Task: estimate the DFT (LDA) result for GePb5C5Sn (space group Cm).
Answer: formation energy from the elements 1.21 eV per atom

Task: estimate the DFT-PBEsol result for GaYInScN₄ (space group P2/m) (+1.6% uniaxial strain along [100], other dimensions held).
Answer: calculated minimum direct band gap 0.225 eV